Computed values

crystal & symmetry & method & result & measured \\
\hline
thallium sulfide Tl$_2$S & No. 227 & r²SCAN+rVV10 & mass density 8.14 g/cm3; ΔE vs. competing phases 13 meV atom⁻¹; E$_{coh}$ per atom 3.00 eV per atom & Tl2S (R-3): cohesive energy = 2.52 eV per atom (heats of formation); Tl2S (carlinite, R-3): density = 8.39 g/cm³ (single crystal) \\
Lu$_2$YO$_4$HSe & No. 166 & optB86b-vdW & mass density 7.59 g/cm3; ΔE vs. competing phases 22 meV atom⁻¹ & - \\